crystal & system & method & remark & result \\
\hline
GaN (P63mc) with Bi on 1.39% of the N sites (6.1×10²⁰ cm⁻³) & periodic array of neutral dopants, at the undoped r2SCAN lattice, no spin-orbit coupling & LAK on r²SCAN geometries & not checked against measurements & calculated undoped host band gap 2.699 eV \\
2H-WS2 (P63/mmc) with F on 6.25% of the S sites (2.3×10²¹ cm⁻³) & bulk layered crystal, periodic array of neutral dopants, at the undoped r2SCAN+rVV10 lattice, site symmetry m, no spin-orbit coupling & LAK on r²SCAN+rVV10 geometries & not checked against measurements & calculated undoped host band gap 1.193 eV \\
InSb (F-43m) with P on 3.12% of the Sb sites (4.5×10²⁰ cm⁻³) & periodic array of neutral dopants, at the undoped r2SCAN+rVV10 lattice, no spin-orbit coupling & DFT (r2SCAN) & not checked against measurements & calculated undoped host band gap 0.106 eV; calculated doped-supercell band gap (filled to empty bands, sampled k-points) 0.038 eV \\
zirconium-doped GaAs (F-43m) with a dopant concentration of 3.4×10²⁰ atoms/cm³ (1.56% of the gallium replaced) & regularly spaced neutral dopants, constrained to the pristine r2SCAN cell, no SO coupling & LAK on r²SCAN geometries & not checked against measurements & calculated undoped host band gap 1.416 eV \\
MgZnO$_2$ in space group Pmc2₁ doped to 1.3×10²¹ cm⁻³ with Ta on the Mg sublattice (6.25% of sites) & ordered alloy, periodic array of neutral dopants, at the undoped r2SCAN lattice, site symmetry 1, no spin-orbit coupling & HSE06 on r²SCAN geometries & not checked against measurements & calculated undoped host band gap 3.844 eV \\
4H-SiC (P63mc) at a substitutional Zn doping level of 7.6×10²⁰/cm³ (1.56% of Si lattice sites) & ordered array of neutral impurities on hexagonal (h) sites, 4 nearest-neighbor C, pure host's r2SCAN lattice, local symmetry 3m, spin-orbit coupling neglected & HSE06 on r²SCAN geometries & not checked against measurements & calculated undoped host band gap 3.136 eV \\
InAs (F-43m) with P on 3.12% of the As sites (5.6×10²⁰ cm⁻³) & periodic array of neutral dopants, at the undoped r2SCAN+rVV10 lattice, no spin-orbit coupling & LAK on r²SCAN geometries & not checked against measurements & calculated undoped host band gap 0.588 eV; calculated doped-supercell band gap (filled to empty bands, sampled k-points) 0.597 eV \\
GaP (F-43m) with C on 3.12% of the P sites (7.7×10²⁰ cm⁻³) & periodic array of neutral dopants, at the undoped r2SCAN lattice, no spin-orbit coupling & LAK on r²SCAN geometries & not checked against measurements & calculated undoped host band gap 2.245 eV \\